Simulation summary

DFT-LDA run on GaAlAs2 (space group P3m1, trigonal), neutral aluminum vacancy (site 2 of 3), 48-atom simulation cell, with respect to the elemental phases (remark: doubtful: it includes the strain energy of another functional's geometry) finished: E_f = 4.0 eV